First-principles data

With RPBE, we obtain for Ge migration by the vacancy mechanism in hcp Co [P63/mmc] (path: the lowest for long-range travel, on Co's site, paired with a vacancy of Co) a migration energy ΔE_m of 0.94 eV.